## cubic LaAg₂In (Fm3̄m), structure optimized with r2SCAN
HSE06 + Boltzmann transport with a constant relaxation time results
remark: the same calculation in r2SCAN missed its lab check on Hall coefficients for a constant mean free path; the lattice has imaginary phonons at 295 K in one or more functionals
ordinary RH (295 K, B → 0): 0.237 ×10⁻¹⁰ m³/C

## tetragonal Hf₃Ir₅B₂ (P4/mbm), structure optimized with r2SCAN
HSE06 + Boltzmann transport with a constant relaxation time results
remark: the same calculation in r2SCAN missed its lab check on Hall coefficients for a constant mean free path; a component's sign depends on the scattering that is assumed; so anisotropic that a polycrystal's value can lie far from the mean; numerically unsure, as it hardly conducts in one direction
ordinary Hall coefficient for B ∥ a and ωcτ ≪ 1 at 295 K (RH < 0 for electrons): 2.51 ×10⁻¹⁰ m³/C
low-field ordinary Hall coeff. (295 K, B ∥ c, n-type negative): -75.2 ×10⁻¹⁰ m³/C
ordinary Hall coefficient R0 in the weak-field limit at 295 K, averaged over directions (negative for electron-like carriers): -23.4 ×10⁻¹⁰ m³/C

## Li2La2Si3 (Cmcm), r2SCAN structure, axes a < c < b
r2SCAN + SOC + Boltzmann transport with a constant mean free path results
remark: the same calculation in r2SCAN missed its lab check; the mean Hall coefficient's sign depends on the scattering that is assumed; so anisotropic that a polycrystal's value can lie far from the mean
ordinary Hall coefficient for B ∥ a and ωcτ ≪ 1 at 295 K (RH < 0 for electrons): -43.7 ×10⁻¹⁰ m³/C
initial slope dρ_H/dB of the ordinary Hall resistivity for B ∥ b at 295 K (negative if electron-like): 10.4 ×10⁻¹⁰ m³/C
low-field ordinary Hall coeff. (295 K, B ∥ c, n-type negative): 4.11 ×10⁻¹⁰ m³/C
ordinary Hall coefficient R0 in the weak-field limit at 295 K, averaged over directions (negative for electron-like carriers): -9.73 ×10⁻¹⁰ m³/C

## β1-Cu₃Al (Fm3̄m), structure optimized with r2SCAN
LAK + Boltzmann transport with a constant relaxation time results
remark: the same calculation in r2SCAN missed its lab check on Hall coefficients for a constant mean free path; the lattice has imaginary phonons at 295 K in one or more functionals
ordinary RH (295 K, B → 0): 0.270 ×10⁻¹⁰ m³/C

## D019 ZrNi3 (P63/mmc), r2SCAN structure
HSE06 + Boltzmann transport with a constant relaxation time results
remark: the same calculation in r2SCAN missed its lab check on Hall coefficients for a constant mean free path; a component's sign depends on the scattering that is assumed; so anisotropic that a polycrystal's value can lie far from the mean
ordinary Hall coefficient for B ∥ a and ωcτ ≪ 1 at 295 K (RH < 0 for electrons): 12.8 ×10⁻¹⁰ m³/C
low-field ordinary Hall coeff. (295 K, B ∥ c, n-type negative): 38.9 ×10⁻¹⁰ m³/C
ordinary Hall coefficient R0 in the weak-field limit at 295 K, averaged over directions (negative for electron-like carriers): 21.5 ×10⁻¹⁰ m³/C

## monoclinic Ni₄Au₂Si₇ (C2/m), relaxed using the r2SCAN functional, b the shortest axis and a the longest
HSE06 + Boltzmann transport with a constant relaxation time results
remark: the same calculation in r2SCAN missed its lab check on Hall coefficients for a constant mean free path; so anisotropic that a polycrystal's value can lie far from the mean
ordinary Hall coefficient R0 in the weak-field limit at 295 K, averaged over directions (negative for electron-like carriers): 7.91 ×10⁻¹⁰ m³/C

## cubic La₃TlC (Pm3̄m), structure optimized with r2SCAN
r2SCAN + Boltzmann transport with a constant relaxation time results
remark: this method missed its lab check on Hall coefficients for a constant mean free path
ordinary RH (295 K, B → 0): 13.3 ×10⁻¹⁰ m³/C

## monoclinic Ni₅Ge₃ (C2/c), r²SCAN geometry, cell setting with c < b < a
HSE06 + Boltzmann transport with a constant relaxation time results
remark: the same calculation in r2SCAN missed its lab check on Hall coefficients for a constant mean free path
ordinary Hall coefficient R0 in the weak-field limit at 295 K, averaged over directions (negative for electron-like carriers): 0.799 ×10⁻¹⁰ m³/C

## VIr3 (Pm-3m), r2SCAN structure
r2SCAN + Boltzmann transport with a constant mean free path results
remark: this method missed its lab check; the bands' parts of the mean Hall coefficient nearly cancel, so unequal scattering could change even its sign
ordinary RH (295 K, B → 0): 0.309 ×10⁻¹⁰ m³/C

## rocksalt scandium monoselenide (Fm3̄m), structure optimized with r2SCAN
HSE06 + Boltzmann transport with a constant mean free path results
remark: the same calculation in r2SCAN missed its lab check; the lattice has imaginary phonons at 295 K in one or more functionals
ordinary RH (295 K, B → 0): -2.03 ×10⁻¹⁰ m³/C

## tetragonal PdBe₁₂ (I4/mmm), structure optimized with r2SCAN
r2SCAN + SOC + Boltzmann transport with a constant relaxation time results
remark: the same calculation in r2SCAN missed its lab check on Hall coefficients for a constant mean free path; a component's sign depends on the scattering that is assumed
ordinary Hall coefficient for B ∥ a and ωcτ ≪ 1 at 295 K (RH < 0 for electrons): 7.10 ×10⁻¹⁰ m³/C
low-field ordinary Hall coeff. (295 K, B ∥ c, n-type negative): 2.91 ×10⁻¹⁰ m³/C
ordinary Hall coefficient R0 in the weak-field limit at 295 K, averaged over directions (negative for electron-like carriers): 5.70 ×10⁻¹⁰ m³/C

## orthorhombic WCoP (Pnma), relaxed using the r2SCAN functional, b the shortest axis and c the longest
HSE06 + Boltzmann transport with a constant relaxation time results
remark: the same calculation in r2SCAN missed its lab check on Hall coefficients for a constant mean free path; the mean Hall coefficient's sign depends on the scattering that is assumed; so anisotropic that a polycrystal's value can lie far from the mean
ordinary Hall coefficient for B ∥ a and ωcτ ≪ 1 at 295 K (RH < 0 for electrons): 6.12 ×10⁻¹⁰ m³/C
initial slope dρ_H/dB of the ordinary Hall resistivity for B ∥ b at 295 K (negative if electron-like): -6.99 ×10⁻¹⁰ m³/C
low-field ordinary Hall coeff. (295 K, B ∥ c, n-type negative): 5.09 ×10⁻¹⁰ m³/C
ordinary Hall coefficient R0 in the weak-field limit at 295 K, averaged over directions (negative for electron-like carriers): 1.40 ×10⁻¹⁰ m³/C

## monoclinic Ca₆Cu₂Sn₇ (C2/m), relaxed using the r2SCAN functional, b the shortest axis and a the longest
HSE06 + Boltzmann transport with a constant mean free path results
remark: the same calculation in r2SCAN missed its lab check; so anisotropic that a polycrystal's value can lie far from the mean; numerically unsure, as it hardly conducts in one direction
ordinary Hall coefficient R0 in the weak-field limit at 295 K, averaged over directions (negative for electron-like carriers): 11.5 ×10⁻¹⁰ m³/C

## La2IrIn8 (P4/mmm), r2SCAN structure
HSE06 + Boltzmann transport with a constant relaxation time results
remark: the same calculation in r2SCAN missed its lab check on Hall coefficients for a constant mean free path; so anisotropic that a polycrystal's value can lie far from the mean
ordinary Hall coefficient for B ∥ a and ωcτ ≪ 1 at 295 K (RH < 0 for electrons): -3.24 ×10⁻¹⁰ m³/C
low-field ordinary Hall coeff. (295 K, B ∥ c, n-type negative): -4.68 ×10⁻¹⁰ m³/C
ordinary Hall coefficient R0 in the weak-field limit at 295 K, averaged over directions (negative for electron-like carriers): -3.72 ×10⁻¹⁰ m³/C

## orthorhombic CaPtCd (Pnma), relaxed using the r2SCAN functional, b the shortest axis and c the longest
r2SCAN + Boltzmann transport with a constant mean free path results
remark: this method missed its lab check; the bands' parts of the mean Hall coefficient nearly cancel, so unequal scattering could change even its sign
ordinary Hall coefficient for B ∥ a and ωcτ ≪ 1 at 295 K (RH < 0 for electrons): 0.401 ×10⁻¹⁰ m³/C
initial slope dρ_H/dB of the ordinary Hall resistivity for B ∥ b at 295 K (negative if electron-like): -3.53 ×10⁻¹⁰ m³/C
low-field ordinary Hall coeff. (295 K, B ∥ c, n-type negative): -1.52 ×10⁻¹⁰ m³/C
ordinary Hall coefficient R0 in the weak-field limit at 295 K, averaged over directions (negative for electron-like carriers): -1.55 ×10⁻¹⁰ m³/C

## tetragonal BaIrGe₃ (I4mm), structure optimized with r2SCAN
HSE06 + Boltzmann transport with a constant relaxation time results
remark: the same calculation in r2SCAN missed its lab check on Hall coefficients for a constant mean free path; the mean Hall coefficient's sign depends on the scattering that is assumed
ordinary Hall coefficient for B ∥ a and ωcτ ≪ 1 at 295 K (RH < 0 for electrons): 2.18 ×10⁻¹⁰ m³/C
low-field ordinary Hall coeff. (295 K, B ∥ c, n-type negative): 5.15 ×10⁻¹⁰ m³/C
ordinary Hall coefficient R0 in the weak-field limit at 295 K, averaged over directions (negative for electron-like carriers): 3.17 ×10⁻¹⁰ m³/C

## tetragonal Li₄RhH₅ (I4/mmm), structure optimized with r2SCAN
HSE06 + Boltzmann transport with a constant mean free path results
remark: the same calculation in r2SCAN missed its lab check
ordinary Hall coefficient for B ∥ a and ωcτ ≪ 1 at 295 K (RH < 0 for electrons): 0.209 ×10⁻¹⁰ m³/C
low-field ordinary Hall coeff. (295 K, B ∥ c, n-type negative): -6.87 ×10⁻¹⁰ m³/C
ordinary Hall coefficient R0 in the weak-field limit at 295 K, averaged over directions (negative for electron-like carriers): -2.15 ×10⁻¹⁰ m³/C

## rhombohedral Y₂Rh₃Ge (R3̄m), structure optimized with r2SCAN
r2SCAN + SOC + Boltzmann transport with a constant relaxation time results
remark: the same calculation in r2SCAN missed its lab check on Hall coefficients for a constant mean free path; so anisotropic that a polycrystal's value can lie far from the mean
ordinary Hall coefficient for B ∥ a and ωcτ ≪ 1 at 295 K (RH < 0 for electrons): -1.50 ×10⁻¹⁰ m³/C
low-field ordinary Hall coeff. (295 K, B ∥ c, n-type negative): 3.00 ×10⁻¹⁰ m³/C
ordinary Hall coefficient R0 in the weak-field limit at 295 K, averaged over directions (negative for electron-like carriers): -0.004 ×10⁻¹⁰ m³/C

## Ta3Ni2Si (Fd-3m), r2SCAN structure
PBEsol + Boltzmann transport with a constant relaxation time results
remark: the same calculation in r2SCAN missed its lab check on Hall coefficients for a constant mean free path; the mean Hall coefficient's sign depends on the scattering that is assumed
ordinary RH (295 K, B → 0): 0.881 ×10⁻¹⁰ m³/C

## cubic LiMgPdSn (F4̄3m), structure optimized with r2SCAN
PBEsol + Boltzmann transport with a constant mean free path results
remark: the same calculation in r2SCAN missed its lab check
ordinary RH (295 K, B → 0): 2.48 ×10⁻¹⁰ m³/C

## orthorhombic Li₄Ba₃Sb₄ (Immm), r2SCAN-relaxed structure, a < b < c
LAK + Boltzmann transport with a constant relaxation time results
remark: the same calculation in r2SCAN missed its lab check on Hall coefficients for a constant mean free path; without dispersion, so weakly bound layers or chains may lie too far apart; its Fermi surface is small, so slight doping could change this greatly; it has a gap, or nearly one, in some functional, so may be no metal; a component's sign depends on the scattering that is assumed; so anisotropic that a polycrystal's value can lie far from the mean; numerically unsure, as it hardly conducts in one direction
ordinary Hall coefficient for B ∥ a and ωcτ ≪ 1 at 295 K (RH < 0 for electrons): 1850 ×10⁻¹⁰ m³/C
initial slope dρ_H/dB of the ordinary Hall resistivity for B ∥ b at 295 K (negative if electron-like): 2980 ×10⁻¹⁰ m³/C
low-field ordinary Hall coeff. (295 K, B ∥ c, n-type negative): 693 ×10⁻¹⁰ m³/C
ordinary Hall coefficient R0 in the weak-field limit at 295 K, averaged over directions (negative for electron-like carriers): 1840 ×10⁻¹⁰ m³/C

## NiAs-type niobium monosulfide, structure optimized with r2SCAN
LAK + Boltzmann transport with a constant relaxation time results
remark: the same calculation in r2SCAN missed its lab check on Hall coefficients for a constant mean free path; the lattice has imaginary phonons at 295 K in one or more functionals
ordinary Hall coefficient for B ∥ a and ωcτ ≪ 1 at 295 K (RH < 0 for electrons): -2.53 ×10⁻¹⁰ m³/C
low-field ordinary Hall coeff. (295 K, B ∥ c, n-type negative): -1.08 ×10⁻¹⁰ m³/C
ordinary Hall coefficient R0 in the weak-field limit at 295 K, averaged over directions (negative for electron-like carriers): -2.05 ×10⁻¹⁰ m³/C

## cubic Ni₂ZrAl (Fm3̄m), structure optimized with r2SCAN
PBEsol + Boltzmann transport with a constant relaxation time results
remark: the same calculation in r2SCAN missed its lab check on Hall coefficients for a constant mean free path; the lattice has imaginary phonons at 295 K in one or more functionals
ordinary RH (295 K, B → 0): 0.303 ×10⁻¹⁰ m³/C

## orthorhombic YAu (Cmcm), after r2SCAN structural relaxation, unit cell with a < c < b
LAK + Boltzmann transport with a constant relaxation time results
remark: the same calculation in r2SCAN missed its lab check on Hall coefficients for a constant mean free path; the mean Hall coefficient's sign depends on the scattering that is assumed
ordinary Hall coefficient for B ∥ a and ωcτ ≪ 1 at 295 K (RH < 0 for electrons): -5.98 ×10⁻¹⁰ m³/C
initial slope dρ_H/dB of the ordinary Hall resistivity for B ∥ b at 295 K (negative if electron-like): 0.280 ×10⁻¹⁰ m³/C
low-field ordinary Hall coeff. (295 K, B ∥ c, n-type negative): 5.08 ×10⁻¹⁰ m³/C
ordinary Hall coefficient R0 in the weak-field limit at 295 K, averaged over directions (negative for electron-like carriers): -0.208 ×10⁻¹⁰ m³/C